Simulation summary

- gaseous OH, name: hydroxyl radical: B2GP-PLYP-D3(BJ)//ωB97X-D3(BJ) (remark: not checked against measurements) vertical ionization energy 13.03 eV, adiabatic IE 12.93 eV, vertical EA 1.74 eV, anion vertical detachment energy 1.74 eV
- gaseous IrF3(OH), name: trifluoro(hydroxo)iridium: B2GP-PLYP-D3(BJ)//ωB97X-D3(BJ) (remark: not checked against measurements; includes a large, rough spin-orbit shift) vertical ionization energy 11.82 eV